SrCa3Zn8 (P3m1), neutral Zn vacancy (site 4 of 4), 36-atom cell, from the pure elements by PET-OMat-S (machine-learned potential) => defect formation enthalpy ΔHf 0.92 eV
LaAlGeO5 (C2/c, #15), neutral missing La atom (v_La), relative to the pure elements, supercell of 32 atoms by AM05 (remark: doubtful: it includes the strain energy of another functional's geometry) => defect formation enthalpy ΔHf 13.19 eV